a free-standing (101) film of 6 cation layers cut from tetragonal (P42/nmc) ZrO2, indexed on a 3.6 × 3.6 × 5.2 Å cell, bare, doped with 1 Al for Zr and 1 F for O per 45 Å² cell, dopants in the second cation layer
functional: r²SCAN+rVV10
remark: not checked against measurements
incorporation energy per incorporated Al, from α-Al2O3 plus HF, with m-ZrO2 and H2O as by-products: -0.048 eV per Al
vacuum-level step change ΔΔE_vac (doped minus undoped, dopant side minus opposite side): -0.04 eV